r2SCAN+rVV10 gives rutile-type calcium dibromide a density of 3.35 g cm⁻³. Experimentally, CaBr2 (Pnnm) has a density of 3.3 g/cm³ (298 K).
r2SCAN meta-GGA gives Fe3NiAs8 in P2/m a density of 7.35 g cm⁻³.
r2SCAN meta-GGA gives LiBaNpO5 in C2/c a density of 5.95 g cm⁻³.
r2SCAN meta-GGA predicts that tetragonal copper nitroprusside (CuFe(NO)(CN)5) has a density of 1.69 g cm⁻³.
r2SCAN meta-GGA predicts that Ag4InGa in C2/m (remark: elastically unstable) has a density of 9.15 g cm⁻³.
r2SCAN+rVV10 predicts that AlAsS3 in C2/m (remark: elastically unstable) has a density of 3.03 g cm⁻³.
r2SCAN meta-GGA gives LiNbO3 in C2/m (remark: elastically unstable) a density of 4.07 g cm⁻³. In the lab, LiNbO3 (trigonal 3m, R3c) shows a density of 4.64 g/cm³ (single crystal).
r2SCAN+U gives CoRuF5 in C2/c a density of 4.65 g cm⁻³.